Computed values

Crystal & Symmetry & System & Theory & Remark & Result \\
\hline
gaseous LuF & - & name: lutetium monofluoride & binary-encounter-Bethe (BEB) theory on G0W0 levels//ωB97X-D3(BJ) & not checked against measurements & electron-impact ionisation rate coefficient for Maxwellian electrons at kT = 2 eV 1.1e-15 m³/s; electron-impact ionisation rate coefficient for Maxwellian electrons at kT = 3 eV 5e-15 m³/s; electron-impact ionisation rate coefficient for Maxwellian electrons at kT = 5 eV 1.9e-14 m³/s; electron-impact ionisation rate coefficient for Maxwellian electrons at kT = 10 eV 6.2e-14 m³/s \\
regular Ge-Ge bond with added H and F near the interface of GeO2 on Ge(001) & - & 1.1 Å from interface 1 on the Ge side & DFT-r2SCAN & one site in one model; this method missed its lab check & Ge-H bond length, charge state 0 1.533 Å; harmonic Ge–H stretching wavenumber in charge state 0 2108 cm⁻¹; anharmonic ν(Ge-H), q = 0 2044 cm⁻¹; harmonic ν̃(Ge–D) for defect charge 0 1501 cm⁻¹; anharmonic Ge-D LVM wavenumber, q = 0 1469 cm⁻¹ \\
2H-WSe2 & P63/mmc & Re substitutional on W, total magnetic moment 1 μB for q = 0 and 0 μB for q = -1 & HISS & - & generalised configuration coordinate offset ΔQ between the 0 and -1 charge states 2.96 amu^½ Å; maximum atomic displacement between charge states 0 and -1 0.14 Å \\
short-circuited TiN(001)/PbZr0.5Ti0.5O3(001)/TiN(001) heterostructure with PbZr0.5Ti0.5O3 in the tetragonal P4mm phase & - & 17 cation planes thick, ending in PbO, ordered alloy, rock-salt TiN strained to fit the film, abrupt single-domain model & r²SCAN+rVV10 & not checked against measurements; the electrode is strained by up to 5.5%; a band edge is near the Fermi level in r2SCAN+rVV10, so carriers may spill into the film & zero-field polarization Pz of the local structure in the middle of the film 88.6 μC/cm2 \\
H-covered Ge(111) surface, apart from the reacting sites & - & reaction F* + H* → HF(g) (recombinative desorption) at two neighbouring top atoms (Ge-F and Ge-H), in-plane supercell area 1.25 nm² & rev-vdW-DF2//r²SCAN+rVV10 & r2SCAN+rVV10 missed its lab check on barriers & Ea 1.57 eV; reverse activation energy from the adsorbed products 0.27 eV; effective energy barrier including the desorption step (largest climb from any state to any later state) 1.60 eV \\
amorphous SiO2 of ordinary density, built by bond switching & - & one HCl molecule & transition-state theory on r²SCAN on r²SCAN+rVV10 geometries & not checked against measurements; the glass is a bond-switching model; may hold only below about 10^5 Pa; uncertain by an order of magnitude or more; a real film may be far more permeable; in some cells the gas only turns or shifts at the saddle, or the top is approximate, as no saddle converged & log10 permeability in mol/(m s Pa) at 25 °C (dilute-gas limit, median of 5 cells) -38.5 \\
monoclinic Ga2O3 & - & Zn substitutional on Ga adjacent to a Mg substitutional on Ga, charge 0, spin 1, on the Ga site with 4 O at a mean 1.84 Å and the Ga site with 6 O at a mean 2.00 Å, about C1 symmetry, nucleus: Mg with 6 O at 2.01 to 2.13 Å, part of the defect, 2.07 Å from the atom with the most spin & r²SCAN on HSE06 geometries & the ground state is unsure; the isotropic part lacks core polarization & isotropic HFCC of magnesium-25 1.10 MHz; ²⁵Mg axial hyperfine parameter b (A∥ = a + 2b) -0.10 MHz \\
antipolar orthorhombic (Pbca) ZrO2 with N on 3.12% of the anion sites and F on 3.12% of the anion sites & - & Zr32O60N2F2 supercell, cell shape and volume relaxed to zero stress & r²SCAN+rVV10 & - & effective coordination number around Zr 6.8; mean bond distance of Zr to its bonded neighbours 2.152 Å; effective coordination number around O 3.4; mean bond distance of O to its bonded neighbours 2.149 Å; effective coordination number around N 4.0; mean bond distance of N to its bonded neighbours 2.109 Å \\
amorphous oxide of In and Ga in the atomic ratio 1:5 & - & O atom (bonded to 1 In and 2 Ga at 1.81 to 2.20 Å), defect-free, melt-quenched sample 8 & r²SCAN with semicore states & such values missed their lab check; a learned potential made the glass & nuclear quadrupole coupling constant C_Q of ¹⁷O 5.02 MHz \\
Al(N(CH3)2)2Cl adsorbed on Al-terminated NiAl(100) & - & - & rev-vdW-DF2 & this method missed its lab check on binding energies & harmonic Gibbs free energy of adsorption at 10 Pa and 200 °C -1.98 eV; harmonic Gibbs free energy of adsorption at 10 Pa and 300 °C -1.65 eV; harmonic Gibbs free energy of adsorption at 10 Pa and 400 °C -1.33 eV \\
reaction Ru(chd)(CO)3* → Ru(CO)3* + chd* on Al-terminated RuAl(100) precovered with 1.9 CH3CH(CH2)CH3 per nm² & - & 1.61 nm² cell, chd: 1,3-cyclohexadiene & r²SCAN+rVV10//rev-vdW-DF2 & the same calculation in rev-vdW-DF2 missed its lab check on clean surfaces' barriers; a lower path may have been missed; DFT didn't follow the whole path & activation energy from the adsorbed reactant 0.73 eV \\
cubic MgO & Fm-3m & H interstitial adjacent to a Ga substitutional on Mg, charge -1, spin 1/2, about C3v symmetry, nucleus: O with 5 Mg at 1.94 to 2.24 Å and 1 H at 2.08 Å, 2.29 Å from the atom with the most spin, mean of 3 alike & DFT-HSE06 & this charge is never the stable one & ¹⁷O Fermi contact term -13.1 MHz; ¹⁷O anisotropic HFCC A_aniso (A∥ = A_iso + 2A_aniso) -5.25 MHz; CQ(¹⁷O) 2.07 MHz; asymmetry parameter of the electric-field-gradient (EFG) tensor 0.06; local spin population from Voronoi analysis 0.030 electrons; integrated s spin density inside the atomic PAW sphere 0.002 electrons \\